DFT results

We ran DFT-PBEsol on ZrHfCo4Si4 (010) (space group C2/m) (d_slab = 3.7 Å) and found that its E_vac − E_F is 4.74 eV.

When the (010) surface of HfVO4 (space group Cmmm) (9.9 Å film) is calculated with DFT-PBEsol, the E_vac − E_F is 4.92 eV.